Simulation summary

* Pd$_{2}$GaSb [Pmn2$_{1}$]: PET-MAD-S 1.6 (machine-learned potential) (remark: without LO-TO splitting) highest phonon wavenumber at q = 0 (without LO–TO splitting) 200 1/cm